With DFT-PBEsol, we obtain for tetragonal Rh8CuNi in P4/mmm (pressure: 8 GPa) a cell volume per atom of 12.7 Å³ per atom.